First-principles data

We ran transition-state theory on optB88-vdW//r²SCAN+rVV10 (no better than guessing on published processes) on the initial uptake of Mo(CO)6 after the inhibitor trimethoxy(propyl)silane (100 Pa; a full layer wherever it stays) on bare W(110) versus amorphous Si3N4 with 4.3 NH2 and 4.3 NH per nm² (precursor at 10 Pa) (remark: r2SCAN+rVV10 missed its lab check on sticking probabilities; first steps on ideal surfaces, not a film's selectivity; one patch of a glass that a learned potential made; the limits are for a further step that takes 1 s or no time; the slab has a lower form; this approach missed its lab check on selectivity) and found that its log10 uptake-rate ratio, W(110) over Si3N4, at 150 °C (lower bound) is 5.4 and its upper end of the range of log10(rate on W(110) / rate on Si3N4) for uptake at 150 °C is 10.4.